Within DFT (LDA), AlB$_3$N$_4$ (#8) is found to have a calculated smallest direct gap of 2.950 eV.

LiLa$_2$AgO$_2$S$_2$ (#115) was studied in r2SCAN+D4, where its calculated smallest direct gap equals 2.745 eV.

Sc$_3$Ga$_2$N$_5$ (#119) (-3.6% equibiaxial strain in (001)) was studied in DFT-PBEsol, where its calculated smallest direct gap equals 1.670 eV.

Within DFT-HSE06, MgHg$_2$ZnTe$_4$ (#25) is found to have a calculated smallest direct gap of 1.125 eV.